First-principles data

amorphous SiO2 with 4.1 OH per nm², reaction O-H* + ZrCl4 → O-ZrCl3* + HCl, 1.45 nm² cell, gas at 10 Pa by transition-state theory on ωB97M-V//r²SCAN+rVV10 (remark: r2SCAN+rVV10 missed its lab check on sticking probabilities; one patch of a glass that a learned potential made; the slab has a lower form) -> log10(net TOF / s⁻¹) at 150 °C, without competing reactions 4.2, log10(net TOF / s⁻¹) at 250 °C, without competing reactions 4.2, log10(net TOF / s⁻¹) at 350 °C, without competing reactions 4.1, log10(net TOF / s⁻¹) at 450 °C, without competing reactions 3.9
amorphous Al2O3 with 7.2 OH per nm², reaction O-H* + HfCl4 → O-HfCl3* + HCl at a full inhibitor layer of butylphosphonic acid (bound by BuPO3H2 + OH* → PC4H10O3* + H2O; 5.4 per nm²), 1.11 nm² cell, gas at 10 Pa by transition-state theory on r²SCAN+rVV10 (remark: not checked against measurements; from a constrained structure, not a true saddle; one patch of a glass that a learned potential made; the final products' energy is unknown; the reference layer relaxed to a lower form; the slab has a lower form; with estimated vibrations) -> log10(net TOF / s⁻¹) at 150 °C, without competing reactions -73.4, log10(net TOF / s⁻¹) at 250 °C, without competing reactions -59.4, log10(net TOF / s⁻¹) at 350 °C, without competing reactions -49.9
Ru (0001), bare, reaction Hf(NMe2)4 → C8H23HfN4* + H* (by C-H scission; Hf(NMe2)4 = tetrakis(dimethylamido)hafnium) at a full inhibitor layer of pivalic acid (bound by tBuCOOH → C5H9O2* + ½ H2; 3.8 per nm²), less one molecule per cell,, surface cell area 1.57 nm², p = 10 Pa by transition-state theory on optB88-vdW//r²SCAN+rVV10 (remark: not checked against measurements; assumes that the H is carried off; the inhibitors move aside, over an unknown barrier; with estimated vibrations) -> log10(net TOF / s⁻¹) at 150 °C, without competing reactions -0.3, log10(net TOF / s⁻¹) at 250 °C, without competing reactions -1.5, log10(net TOF / s⁻¹) at 350 °C, without competing reactions -2.3
Cu (111), bare, reaction C2H5* → C2H4 + H* at a full inhibitor layer of iodoethane (bound by EtI → C2H5* + I*; 2.7 per nm²), 1.48 nm² supercell by transition-state theory on r²SCAN+rVV10 (remark: this method missed its lab check on layers' densities and losses) -> log10(net TOF / s⁻¹) at 150 °C, without competing reactions 5.0, log10(net TOF / s⁻¹) at 250 °C, without competing reactions 6.5, log10(net TOF / s⁻¹) at 350 °C, without competing reactions 7.5, log10(net TOF / s⁻¹) at 450 °C, without competing reactions 8.2
Mo (110), bare, reaction iPrOH → C3H7O* + H* (by C-H scission; iPrOH = isopropanol), surface cell area 1.12 nm², p = 10 Pa by transition-state theory on rev-vdW-DF2//r²SCAN+rVV10 (remark: this method missed its lab check on sticking probabilities; assumes that the H is carried off; with estimated vibrations) -> log10(net TOF / s⁻¹) at 150 °C, without competing reactions 4.5, log10(net TOF / s⁻¹) at 250 °C, without competing reactions 4.2, log10(net TOF / s⁻¹) at 350 °C, without competing reactions 3.8, log10(net TOF / s⁻¹) at 450 °C, without competing reactions 3.4
amorphous Si₃N₄, surface groups: 4.3 NH₂/nm² + 4.3 NH/nm², reaction [C11H19O2]* + RuO4 → [C11H19O2]O2RuO2* at a full inhibitor layer of 2,2,6,6-tetramethyl-3,5-heptanedione (enol) (bound by Hthd + NH2* → C11H19O2* + NH3; 1.7 per nm²), less one molecule per cell,, surface cell area 1.16 nm², p = 10 Pa by transition-state theory on optB88-vdW//r²SCAN+rVV10 (remark: not checked against measurements; its edge-sharing tetrahedra may be unusually reactive; one patch of a glass that a learned potential made; the product can fall back, so it assumes a further step that takes 1 s; the reference layer relaxed to a lower form; the slab has a lower form; with estimated vibrations) -> log10(net TOF / s⁻¹) at 150 °C, without competing reactions 2.0, log10(net TOF / s⁻¹) at 250 °C, without competing reactions -0.8, log10(net TOF / s⁻¹) at 350 °C, without competing reactions -2.7
amorphous HfO2 with 6.7 OH per nm², reaction O-H* + AsH3 → O-AsH2* + H2, 1.19 nm² cell, gas at 10 Pa by transition-state theory on ωB97M-V//r²SCAN+rVV10 (remark: r2SCAN+rVV10 missed its lab check on sticking probabilities; a lower path may exist; one patch of a glass that a learned potential made; with estimated vibrations) -> log10(net TOF / s⁻¹) at 150 °C, without competing reactions -23.0, log10(net TOF / s⁻¹) at 250 °C, without competing reactions -18.4, log10(net TOF / s⁻¹) at 350 °C, without competing reactions -15.2, log10(net TOF / s⁻¹) at 450 °C, without competing reactions -12.9
bare TiN(100), reaction [C5H4N]* + RuCp2 → C5H5* + [C5H4N]Ru(C5H5)* (RuCp2 = bis(cyclopentadienyl)ruthenium) at a full inhibitor layer of pyridine (bound by pyridine → C5H4N* + ½ H2; 4.5 per nm²), less one molecule per cell,, 1.78 nm² cell, gas at 10 Pa by transition-state theory on r²SCAN+rVV10 (remark: not checked against measurements; a structure isn't fully relaxed; from a constrained structure, not a true saddle; the final products' energy is unknown; with estimated vibrations) -> log10(net TOF / s⁻¹) at 150 °C, without competing reactions -71.8, log10(net TOF / s⁻¹) at 250 °C, without competing reactions -58.0, log10(net TOF / s⁻¹) at 350 °C, without competing reactions -48.6
monoclinic ZrO₂(1̄11), hydroxylated (4.5 bridging OH per nm²), reaction O-H* + Ru(EtCp)2 → O-Ru(EtCp)* + EtCpH (Ru(EtCp)2 = bis(ethylcyclopentadienyl)ruthenium) at a full inhibitor layer of butanethiol (bound by BuSH + OH* → C4H9S* + H2O; 3.0 per nm²), less one molecule per cell,, surface cell area 1.33 nm², p = 10 Pa by transition-state theory on optB88-vdW//r²SCAN+rVV10 (remark: not checked against measurements; from a constrained structure, not a true saddle; other bonds change too; with estimated vibrations) -> log10(net TOF / s⁻¹) at 150 °C, without competing reactions -16.4, log10(net TOF / s⁻¹) at 250 °C, without competing reactions -13.1, log10(net TOF / s⁻¹) at 350 °C, without competing reactions -11.2
W (110), bare, reaction MoCl5 → MoCl4* + Cl* at a full inhibitor layer of dichlorodimethylsilane (bound by SiMe2Cl2 → SiC2H6* + 2 Cl*; 2.0 per nm²), surface cell area 1.48 nm², p = 10 Pa by transition-state theory on rev-vdW-DF2//r²SCAN+rVV10 (remark: not checked against measurements; an unconfirmed saddle; the inhibitors move aside, over an unknown barrier; with estimated vibrations) -> log10(net TOF / s⁻¹) at 250 °C, without competing reactions 4.1, log10(net TOF / s⁻¹) at 400 °C, without competing reactions 4.1, log10(net TOF / s⁻¹) at 550 °C, without competing reactions 4.0